Computed values

monoclinic HfO2 [P21/c], vacancy of O, charge -2, spin 1, on the O site with 4 Hf at a mean 2.20 Å, about C1 symmetry, nucleus: Hf with 6 O at 2.09 to 2.25 Å, 3.25 Å from the atom with the most spin | r2SCAN on HSE06 geometries (remark: the ground state is unsure) | net spin on the atom (in its Voronoi cell) 0.287 electrons
diamond cubic silicon [Fd-3m], Cd_Si, charge +1, spin 3/2, about Td symmetry, nucleus: Si with 4 Si at 2.35 to 2.36 Å, 9.73 Å from the atom with the most spin, mean of 12 alike | PBEsol on HSE06 geometries | net spin on the atom (in its Voronoi cell) 0.012 electrons
alpha-quartz silica, Se_O, charge +1, spin 1/2, about C1 symmetry, nucleus: Se with 2 Si at 2.28 to 2.30 Å, part of the defect and with the most spin | r2SCAN on HSE06 geometries | net spin on the atom (in its Voronoi cell) 0.784 electrons
3C-silicon carbide, V_Si–H_i, 3C polytype, charge -1, spin 1, about C3v symmetry, nucleus: Si with 4 C at 1.83 to 1.91 Å, 1.83 Å from the atom with the most spin, mean of 6 alike | DD-PBE0 on HSE06 geometries | net spin on the atom (in its Voronoi cell) 0.010 electrons
β-Si3N4 [P63/m], C on Si's site next to a vacancy of Si, charge 0, spin 1, about C1 symmetry, nucleus: Si with 4 N at 1.70 to 1.80 Å, 1.7 Å from the atom with the most spin | DD-PBE0 on HSE06 geometries (remark: the ground state is unsure) | net spin on the atom (in its Voronoi cell) 0.003 electrons